## amorphous In-Zn-O with In:Zn = 1:5, Zn atom (with a share of the trapped electrons; neighbours O at 1.93, 1.99 and 2.00 Å; nearest metal Zn at 2.43 Å; 2.31 Å from the defect) at interstitial H (charge -1; as a hydroxyl; nearest metals Zn at 2.0 Å, Zn at 2.3 Å, Zn at 2.5 Å, Zn at 2.5 Å and Zn at 2.8 Å)
LAK on r²SCAN geometries results
remark: such values missed their lab check; a learned potential made the glass; it may ionize in a larger cell; metals trap two of the electrons, and in HSE06 such forms are almost never as stable as charge +1
zinc-67 quadrupolar coupling C_Q: 9.8 MHz
electric-field-gradient (EFG) asymmetry η: 0.44

## amorphous In-Zn-O with In:Zn = 1:2, Zn atom (bonded to 3 O and 1 H; to 4 O without the defect; 1.76 Å from the defect) at an O vacancy with two H 4.3 Å away (charge 0; as two H on metals; the missing O was bonded to 4 In; the metals nearest to the vacant site are In at 2.2 Å, In at 2.7 Å, In at 2.7 Å, In at 2.9 Å and Zn at 3.0 Å)
r²SCAN results
remark: such values missed their lab check; a learned potential made the glass; includes a lasting rearrangement of the glass
zinc-67 quadrupolar coupling C_Q: -23.4 MHz
electric-field-gradient (EFG) asymmetry η: 0.55

## amorphous Ga-Zn-O with Ga:Zn = 1:5, Zn atom (neighbours O at 1.90, 2.01 and 2.17 Å; H at 1.63 Å; nearest metal Zn at 2.62 Å; 1.63 Å from the defect) at an O vacancy holding two H (charge 0; as two H on metals; the missing O was bonded to 1 Ga and 3 Zn; nearest metals Ga at 1.6 Å, Zn at 2.1 Å, Zn at 2.2 Å, Zn at 3.0 Å and Zn at 3.5 Å)
HSE06 on r²SCAN geometries results
remark: such values missed their lab check; a learned potential made the glass; includes a lasting rearrangement of the glass
zinc-67 quadrupolar coupling C_Q: 39.7 MHz
electric-field-gradient (EFG) asymmetry η: 0.76

## amorphous Ga-Zn-O with Ga:Zn = 1:2, Zn atom (bonded to 4 O; 2.80 Å from the defect) at interstitial H (charge +1; as a hydroxyl; nearest metals Zn at 2.5 Å, Zn at 2.5 Å, Zn at 2.5 Å, Zn at 2.8 Å and Zn at 2.8 Å)
HSE06 on r²SCAN geometries results
remark: such values missed their lab check; a learned potential made the glass
zinc-67 quadrupolar coupling C_Q: -16.7 MHz

## amorphous multicomponent oxide with In, Ga and Zn cations in a mole ratio of 2:1:3, Zn atom (bonded to 4 O; 3.82 Å from the defect) at an O vacancy (charge +2; the missing O was bonded to 3 In and 1 Zn; nearest metals Zn at 2.1 Å, In at 2.2 Å, In at 2.4 Å, In at 2.6 Å and In at 3.5 Å)
r²SCAN results
remark: such values missed their lab check; a learned potential made the glass; includes a lasting rearrangement of the glass
zinc-67 quadrupolar coupling C_Q: -21.0 MHz
electric-field-gradient (EFG) asymmetry η: 0.23

## amorphous Ga-Zn-O with Ga:Zn = 1:1, Zn atom (bonded to 4 O; 3.24 Å from the defect) at an O vacancy with one H 2.2 Å away (charge -1; as H on metal; the missing O was bonded to 1 Ga and 3 Zn; the metals nearest to the vacant site are Ga at 1.5 Å, Zn at 1.7 Å, Zn at 1.8 Å, Zn at 2.0 Å and Ga at 3.3 Å)
HSE06 on r²SCAN geometries results
remark: such values missed their lab check; a learned potential made the glass; metals trap two of the electrons
zinc-67 quadrupolar coupling C_Q: -32.7 MHz

## amorphous multicomponent oxide with In, Ga and Zn cations in a mole ratio of 1:3:6, Zn atom (bonded to 4 O; 2.28 Å from the defect) at interstitial H (charge +1; as a hydroxyl; nearest metals Zn at 2.3 Å, Zn at 2.4 Å, Zn at 2.5 Å, Ga at 2.8 Å and Zn at 2.8 Å)
r²SCAN results
remark: such values missed their lab check; a learned potential made the glass
zinc-67 quadrupolar coupling C_Q: 36.7 MHz
electric-field-gradient (EFG) asymmetry η: 0.44